Simulation summary

Crystal, Symmetry, Theory, Result
intermetallic WPd2Au, "P4/mmm, no. 123", DFT-r2SCAN, states at the Fermi level per eV per atom of its element (W 5d) 0.89; states at the Fermi level per eV per atom of its element (Pd 4d) 0.29; states at the Fermi level per eV per atom of its element (Au 5d) 0.13
ScZrS3, P21/m, DFT-r2SCAN, reflectance (450 nm) 29 %; reflectance (550 nm) 21 %; reflectance (633 nm) 16 %; reflectance (650 nm) 15 %
cobalt gold nitride Co3AuN, "Pm-3m, no. 221", DFT-r2SCAN, bulk modulus 212 GPa
magnesium gallium tin sulfide MgGaSnS4, "Imma, no. 74", DFT-r2SCAN, colour CIELAB (L*) 53; colour CIELAB (a*) -1; colour CIELAB (b*) -6; colour CIELAB (C*) 6
LaNi2SnN, Cmcm, DFT-r2SCAN, width of hyperbolic range 0.00 eV; mean interband ε2 from 800 to 2500 nm 30
C14H12O2, P-1, r2SCAN+rVV10, electron density of states mass 6.8 m_e; effective density of conduction states at 300 K 4.4e+20 per cm³; distance to the next conduction band 0.00 eV; hole mass 11 m_e; hole density of states mass 9.7 m_e; effective density of valence states at 300 K 7.5e+20 per cm³
intermetallic Ti2RhGa, "P4/mmm, no. 123", DFT-r2SCAN, interband ε2 (3 eV) 13; interband ε2 (5 eV) 11
barium chromium uranium sulfide Ba4Cr2US9, "P321, no. 150", r2SCAN+rVV10, energy of formation -1.98 eV/atom